petedunnite (CaZnSi2O6) in C2/c, Zn vacancy; r2SCAN with HSE06 band edges (remark: further charges may be stable); ZPL of the conduction-band-to-defect transition (initial charge state -1): 4.33 eV; lattice reorganization energy λ (e⁻ capture, initial q = -1): 1.46 eV; average phonon energy for electron capture in charge state -1: 69 meV; S (Huang–Rhys, lower bound) for e⁻ capture at q = -1: 21.2; classical energy barrier to non-radiative electron capture by the defect in charge state -1: 1.41 eV; emission maximum assuming radiative electron capture by a center of charge -1: 2.87 eV